Formula & Case & Method & Remark & Change in ionization potential relative to the bare film (from the bulk VBM, averaged over both surfaces) [eV] \\
\hline
substrate-free Hf0.5Zr0.5O2 film with a thickness of 5 cation layers, cut parallel to the (111) plane of the polar Pca21 crystal & c as polar axis, alternating Hf and Zr planes, positive face gaining 1 O²⁻ and negative face losing 1 O²⁻ per cell of 45 Å² & one-shot HSE06 on r2SCAN+rVV10 orbitals and geometries & not checked against measurements & -1.14 \\
substrate-free ZrO2 film with a thickness of 8 cation layers, cut parallel to the (011) plane of the polar Pca21 crystal & P ∥ c, 1 O²⁻ per 38 Å² moved from the −P face to the +P face & one-shot HSE06 on r2SCAN+rVV10 orbitals and geometries & not checked against measurements; the bare film is only metastable; it may have no barrier to the lower form; only metastable & 0.31 \\